Calculated properties

At the PET-OMat-S (machine-learned potential) level, monoclinic Hf2Zr3N5 [No. 12] (+4.5% shear strain between [001] and [010]) shows an energy difference ΔE with respect to the unstrained lattice of 12.28 meV/atom and a shear component of the stress tensor of 7.423 GPa.
According to PBE, RbOs2O6 [Fd-3m] (-3% uniaxial strain along [001]) has a density of states within about 0.4 eV of the Fermi energy of 0.597 states/eV per atom.
At the PBE level, orthorhombic Pb2HfTiO6 [No. 25] (remark: doubtful) shows an electron band mass of 1.20 m0.
At the MACE-MPA-0 (machine-learned potential) level, tetragonal FePtNi2 [No. 99] shows a softest optical mode frequency at q = 0 (negative if unstable) of 102.3 cm⁻¹.
According to SevenNet-l3i5 (machine-learned potential), Ti3Mo3C4Si2 [P-3m1] has a second-order elastic constant C44 of 93.81 GPa.
At the PET-OMat-S (machine-learned potential) level, Ni2CuIn3 [Cmmm] shows a compression modulus of 92 GPa.
At the PET-OMat-S (machine-learned potential) level, orthorhombic Fe2CoPd [No. 63] shows a volume of 12.8 Å3/atom.
At the PBEsol level, rhombohedral GeSi4 [No. 160] (-2.25% uniaxial strain along [11-20], other dimensions held) shows a mean NN distance of 2.345 Å, a shortest Si–neighbor distance in the first coordination shell of 2.339 Å and a longest Si–X distance (X = first-shell neighbor) of 2.391 Å.